DFT results

When amorphous La47Al28Hf25 oxynitride with 44% N is calculated with r2SCAN with HSE06's shift (remark: a learned potential made the glass), the calculated band gap energy by the Tauc method is 3.44 eV and the refractive index at a wavelength of 633 nm is 2.260. We ran r2SCAN with HSE06's shift on melt-quenched amorphous Si0.59B0.41O1.175N0.413 (remark: a learned potential made the glass) and found that its calculated band gap energy by the Tauc method is 5.55 eV and its refractive index at a wavelength of 633 nm is 1.598. When melt-quenched amorphous Hf0.43Al0.37Zr0.2O1.125N0.46 is calculated with r2SCAN with HSE06's shift (remark: a learned potential made the glass), the calculated band gap energy by the Tauc method is 3.63 eV and the refractive index at a wavelength of 633 nm is 2.178. We ran r2SCAN with HSE06's shift on amorphous As35Sb25S24Se16 (remark: a learned potential made the glass; this method failed a lab check: Tauc gap, between like materials) and found that its calculated band gap energy by the Tauc method is 1.20 eV. We ran r2SCAN with HSE06's shift on melt-quenched amorphous As5Te27Se68 (at.%) (remark: a learned potential made the glass) and found that its refractive index at a wavelength of 1550 nm is 3.536. When amorphous Ta52Ti21Nb7Te20 oxide is calculated with r2SCAN+rVV10 (remark: a learned potential made the glass), the density is 6.383 g/cm³, the modulus of elasticity is 85.9 GPa, the cation coordination number (mean) is 5.27, the avg. bond length is 1.949 Å and the formation energy is -2.72 eV/atom. We ran r2SCAN+rVV10 on melt-quenched amorphous (ZnO)0.758(In2O3)0.242 (remark: a learned potential made the glass) and found that its density is 6.273 g/cm³, its modulus of elasticity is 101 GPa, its cation coordination number (mean) is 4.77, its avg. bond length is 2.070 Å and its formation energy is -1.64 eV/atom. When melt-quenched amorphous Ge9Si16Sb9Se66 (at.%) is calculated with r2SCAN+rVV10 (remark: a learned potential made the glass), the density is 3.947 g/cm³, the modulus of elasticity is 14.9 GPa, the mean coordination number ⟨r⟩ is 2.62, the avg. bond length is 2.390 Å and the formation energy is -0.296 eV/atom. We ran r2SCAN with HSE06's shift on melt-quenched amorphous (Ta2O5)0.802(HfO2)0.198 (remark: a learned potential made the glass) and found that its calculated band gap energy by the Tauc method is 4.71 eV and its refractive index at a wavelength of 633 nm is 2.098. We ran r²SCAN on amorphous In50Sn26Si15Al9 oxide (remark: a learned potential made the glass) and found that its low-frequency dielectric constant is 13.4. When melt-quenched amorphous Si0.87Y0.13O0.701N0.823 is calculated with r2SCAN+rVV10 (remark: a learned potential made the glass), the density is 3.191 g/cm³, the modulus of elasticity is 165 GPa, the cation coordination number (mean) is 4.31, the avg. bond length is 1.825 Å and the formation energy is -1.99 eV/atom. When amorphous Si₀.₅₄Ca₀.₂Mg₀.₁₆B₀.₁ON₀.₃₉ is calculated with r2SCAN+rVV10 (remark: a learned potential made the glass), the avg. bond length is 1.928 Å and the formation energy is -2.48 eV/atom.